- the reaction CCHCHCHC* → CHCHCHC* + C* on Ru(10-11): optB88-vdW//rev-vdW-DF2 (remark: not checked against measurements) ΔE_rxn (species adsorbed separately) -0.32 eV
- bare Co(0001) slab, C atom (bonded to 2 O and C) of intact adsorbed acetic acid, coverage 1.19 per nm²: RPBE ΔSCF on r2SCAN+rVV10 geometries C 1s XPS peak position on a Fermi-referenced binding-energy scale calibrated with one measured line 287.30 eV
- fluorinated alpha-Al2O3(0001), 10.2 F/nm², reaction Al(acac)* + F* + Hacac(g) → Al(acac)2* + HF(g) at a top Al atom (originally bonded to 3 F and 3 O), in a rebuilt form of the surface, 1.37 nm² cell: r2SCAN+rVV10 (remark: not checked against measurements; crowded by its periodic images; the starting site has a lower form; the surface has many rebuilt forms, and lower ones may exist) reaction energy of ligand uptake -0.57 eV
- ferroelectric orthorhombic hafnium(IV) oxide, molybdenum interstitial migration, path: the lowest for long-range travel along one line, charge +2: PBEsol (remark: a change of spin could lower the barrier; a rival form or path lies close; not checked against measurements) pressure derivative of the migration barrier, dE_m/dP -0.5 Å^3, strain derivative of the migration barrier for biaxial strain in the (001) plane (tensile positive) 67 meV/%, strain sensitivity of the diffusion (migration) barrier, ∂E_m/∂ε, uniaxial stress along [100], tension positive -11 meV/%
- EtSH adsorbed on bare anatase TiO2(101), coverage 0.86 per nm², intact: RPBE-D3//r2SCAN+rVV10 (remark: not checked against measurements) E_ads (negative for stable adsorption) -0.89 eV
- one Ir atom on a free-standing pristine HfS2 monolayer with the octahedral 1T structure: RPBE on r2SCAN+rVV10 geometries (remark: the same calculation in r2SCAN+rVV10 missed its lab check) E_bind at the most favourable binding site, free-atom reference, positive when bound 4.13 eV
- Hf + Os system (two neutral atoms in free space), lowest electronic state found, head-on collision, by centre-of-mass energy: scalar-relativistic PBE0 (remark: not checked against measurements) minimum internuclear distance at a collision energy of 300 eV 0.975 Å, minimum internuclear distance at a collision energy of 1000 eV 0.756 Å, minimum internuclear distance at a collision energy of 3000 eV 0.576 Å
- W_6 adsorbed on O-for-N substituted TiN(111) (the next N layer fully replaced by O), lowest form found, unreacted with the surface: RPBE (remark: the same calculation in r2SCAN+rVV10 missed its lab check; rests on an intact structure that is metastable against reacting with the surface; an idealized termination) fragmentation energy into adsorbed clusters of 4 and 2 atoms 3.80 eV, fragmentation energy into adsorbed clusters of 3 and 3 atoms 3.88 eV